Calculated properties

We ran PBE+D3 on a (001)-oriented ordered Ge0.5Si0.5O2 surface (P2_1) (t_film = 21.1 Å) and found that its E_vac − E_CBM is 5.1 eV.
When a nanosheet of titanium molybdenum selenide (TiMoSe4) (Pmma) (2 layers thick) is calculated with PBE+D3(BJ), the nearest-neighbor distance averaged over all atoms is 2.531 Å, the thickness between the outermost atoms is 9.626 Å and the average interlayer distance d is 6.277 Å.
We ran SevenNet-l3i5 (machine-learned potential) on cubic K2SiF6 (Fm-3m) and found that its Γ-point frequency of the computational cell's topmost phonon branch is 704.8 cm^-1.
When a (10-10)-oriented epsilon-tantalum mononitride surface (P-62m) (t_film = 7.5 Å) is calculated with AM05, the work function is 3.8 eV. Measurements on TaN (phase not stated) find a work function of 4.3 eV (film, approximate, gate metal).
We ran LDA on indium gallium aluminum phosphide (InGa3Al3P7) (Cm) (remark: doubtful: it includes the strain energy of another functional's geometry) and found that its E_form is -0.5 eV atom⁻¹.
When a neutral Ge interstitial in 4H-Ge (P63/mmc) (32-atom cell, from the pure elements) is calculated with r2SCAN (remark: doubtful: it includes the strain energy of another functional's geometry), the formation enthalpy is 3.1 eV.
We ran RPBE on the neutral H interstitial (H_i) in Ag-Ga compound AgGa2 (P4/mmm) (24-atom supercell, Ga-rich conditions) (remark: doubtful: it includes the strain energy of another functional's geometry) and found that its formation enthalpy is 1.0 eV.
We ran PBE on Sb on the P site (SbP) (site 2 of 4) in ordered In0.25Ga0.75P (R3m) (substituted fraction x = 1/16) and found that its energy of substitution is 0.9 eV.
We ran PBE on the (100) surface of β-GaAlO3 (C2/m) (11.8 Å film) and found that its E_vac − E_CBM is 3.9 eV.
When a neutral P-on-Li antisite defect (PLi) in lithium copper phosphide (LiCu2P2) (I4/mmm) (relative to the pure elements, supercell of 25 atoms) is calculated with vdW-DF-C09 (remark: doubtful: it includes the strain energy of another functional's geometry), the formation enthalpy is 3.2 eV.
When copper silver aluminum sulfide (CuAgAl2S4) (I-4) is calculated with PET-OMat-S (machine-learned potential), the G_H is 26.09 GPa, the aggregate Young's modulus Y (VRH) is 69.91 GPa, the Γ-point frequency of the computational cell's topmost phonon branch is 433.1 cm^-1, the Voigt-Reuss-Hill Poisson ratio ν_VRH is 0.340, the longitudinal acoustic velocity (polycrystalline average) is 5.426 km s⁻¹ and the v_t (polycrystal) is 2.673 km s⁻¹.
We ran PET-OMat-S (machine-learned potential) on a neutral Sn vacancy (site 2 of 2) in SnGe2 (P3m1) (24-atom cell, Ge-rich) and found that its formation enthalpy is 2.4 eV.
We ran optB88-vdW on a (101)-oriented dicobalt boride surface (I4/mcm) (t_film = 6.4 Å) and found that its work function is 4.7 eV.
When a neutral N monovacancy (VN) (site 1 of 3) in Al2B3N5 (C2) (30-atom supercell) is calculated with PBEsol, the mean radial displacement of the defect's first coordination shell (positive outward) is 0.048 Å and the maximum host-atom displacement is 0.415 Å.
When HfTa4NbC6 (P2/m) is calculated with vdW-DF, the near-Fermi-level density of states (DOS, window half-width ≈ 0.4 eV) is 0.304 states/eV per atom.
When the (10-10) surface of ScInAl2O6 (P-3m1) (8.4 Å film) is calculated with PBEsol, the E_vac − E_CBM is 3.9 eV.